DFT results

amorphous In-Ga-Zn-O (In:Ga:Zn = 1:1:4), Zn atom (neighbours O at 1.92, 1.95, 1.99 and 2.12 Å; nearest metal Ga at 2.87 Å; 2.28 Å from the defect) at an O vacancy with one H 2.2 Å away (charge 0; as H on metal; the missing O was bonded to 4 Zn; the metals nearest to the vacant site are Zn at 1.5 Å, Zn at 2.3 Å, Zn at 2.9 Å, Zn at 3.1 Å and Zn at 3.2 Å) by HSE06 on r2SCAN geometries (remark: not checked against measurements; a learned potential made the glass; it may ionize in a larger cell; the isotropic part lacks core polarization; this form is never the stable one in HSE06) => ⁶⁷Zn isotropic hyperfine parameter A_iso 17.8 MHz, principal value of A(⁶⁷Zn) with the smallest magnitude 15.7 MHz, principal ⁶⁷Zn hyperfine coupling constant of intermediate magnitude 16.2 MHz, principal ⁶⁷Zn hyperfine coupling constant of largest magnitude 21.5 MHz